DFT results

When Ru_W defect in a free-standing 2H-WS₂ monolayer is calculated with rev-vdW-DF2, the q at EF = E_VBM + Eg/2 is 0.00 e. We ran DD-PBE0 on O-site vacancy in 1:2 In:Ga amorphous oxide (cation atomic ratio) (180-atom supercell, sample 2) (remark: a learned potential made the glass; not checked against measurements; corrected for the glass's own relaxation) and found that its percolation barrier for migration, referenced to the deepest site, charge +2 is 1.61 eV. When wurtzite Zn₀.₆₇Mg₀.₃₃O:Li (4.17% of cation sites) with compensating O vacancies (2.08% of O sites) (zero external stress, random alloy modelled by one Zn₃₀Mg₁₆Li₂O₄₇ SQS) is calculated with r2SCAN+rVV10 (remark: not checked against measurements), the open-circuit LA velocity along c, vL^D is 6.68 km/s. When V_O with 2 added H near the a-HfO₂/a-InGa₃Zn₂O₈ interface (at a depth of 5.8 Å in amorphous HfO₂ from interface 1) is calculated with r2SCAN (remark: one site in one model; a lower structure may be missing; the passivant doesn't stay bonded at the defect; not checked against measurements), the passivation reaction energy at the midgap Fermi level of amorphous InGa₃Zn₂O₈, chemical potential set by H₂ molecules (negative if exothermic) is -2.97 eV. When an isolated pair of neutral Sr and Rh atoms (lowest electronic state found, the interaction energy over the bare nuclei's repulsion) is calculated with scalar-relativistic r2SCAN (remark: not checked against measurements), the V(r)/[Z₁Z₂e²/(4πε₀r)] at a separation of 0.3 Å is 0.125, the V(r)/[Z₁Z₂e²/(4πε₀r)] at a separation of 0.35 Å is 0.0990, the V(r)/[Z₁Z₂e²/(4πε₀r)] at a separation of 0.4 Å is 0.0805, the V(r)/[Z₁Z₂e²/(4πε₀r)] at a separation of 0.45 Å is 0.0637, the V(r)/[Z₁Z₂e²/(4πε₀r)] at a separation of 0.5 Å is 0.0508 and the V(r)/[Z₁Z₂e²/(4πε₀r)] at a separation of 0.6 Å is 0.0341. When the 15 O atoms (those within 4 Å of the defect) at an O vacancy holding two H (charge 0; as two H on metals; the missing O was bonded to 2 In and 1 Ga; nearest metals Ga at 1.7 Å, In at 2.0 Å, In at 2.4 Å, Ga at 3.3 Å and Zn at 3.8 Å) in amorphous InGaZnO4 of low density (4.75 g/cm³) is calculated with r2SCAN (remark: not checked against measurements; a learned potential made the glass), the mean O 1s ΔBE (initial state, same atoms, defective minus defect-free) is -0.03 eV. We ran r2SCAN on an O atom (bonded to 1 In and 2 Ga; 2.25 Å from the defect) at interstitial H (charge +1; as a hydroxyl; nearest metals Ga at 2.4 Å, In at 2.7 Å, Ga at 2.8 Å, Ga at 3.0 Å and In at 3.2 Å) in amorphous In-Ga oxide (In:Ga = 2:1) (remark: not checked against measurements; a learned potential made the glass; without the cell's charged background, about 0.2 eV higher per unit of positive charge; with the core hole its sign may differ) and found that its initial-state oxygen 1s core-electron binding energy minus its mean value in the film without defects is 0.64 eV and its initial-state O 1s core-level binding energy shift relative to the same atom in the defect-free structure is 0.20 eV. When the gas-phase reaction W(CH3)6 → W(CH2)(CH3)4 + CH4 is calculated with PBE0-D3(BJ), the magnitude of the imaginary vibrational wavenumber at the saddle point is 1254 1/cm, the C-H separation at the saddle point for the dissociating bond is 1.387 Å, the W-C separation at the saddle point for the dissociating bond is 2.43 Å and the forming C-H bond distance at the TS is 1.48 Å.